Computed values

r²SCAN+rVV10 run on (0001)-oriented trigonal ordered Cs0.5Na0.5Tl3Sr6O8 surface (P3m1) finished: γ_surf = 0.1 J/m^2
r2SCAN run on ScVO3 (R-3), (0001) surface finished: γ_surf = 1.6 J/m^2
PBEsol run on (111)-oriented orthorhombic Ti2TaO2N surface (Amm2) finished: γ_surf = 2.1 J/m^2
r²SCAN+rVV10 run on DyScS3 (Pnma), (121) surface finished: γ_surf = 0.9 J/m^2
r2SCAN run on (114)-oriented tetragonal SrCu9Al4 surface (I4/mcm) finished: γ_surf = 1.5 J/m^2
r2SCAN run on (11-20)-oriented rhombohedral Tl3BiSe3 surface (R3m) finished: γ_surf = 0.2 J/m^2
r2SCAN run on (010)-oriented orthorhombic Pb3In2Te3I2 surface (Cmcm) finished: γ_surf = 0.1 J/m^2
r²SCAN+rVV10 run on (11-22)-oriented hexagonal TlBi2 surface (P6/mmm) finished: γ_surf = 0.5 J/m^2
r2SCAN run on (0001)-oriented hexagonal Hf3V2Si3 surface (P63/mcm) finished: γ_surf = 2.2 J/m^2
r2SCAN run on parawollastonite (CaSiO3) (P21/c), (10-2) surface finished: γ_surf = 0.9 J/m^2
r2SCAN run on (0001)-oriented rhombohedral NiGaSn surface (R-3m), nonmagnetic calculation finished: γ_surf = 0.8 J/m^2
r2SCAN run on (11-20)-oriented rhombohedral CaAl3 surface (R-3m) finished: γ_surf = 0.9 J/m^2